Computed values

| Crystal | Symmetry | Method | Electric field gradient Vzz at Sr [×10²¹ V/m²] | Strontium electric field gradient (EFG) asymmetry parameter | Magnitude of the Sr quadrupole coupling constant [MHz] | Highest-frequency Sr NQR line [MHz] |
|---|---|---|---|---|---|---|
| SrLa4Te5 | C2/m, no. 12 | r2SCAN+rVV10 | -0.24 | 0.97 | 1.78 | 0.273 |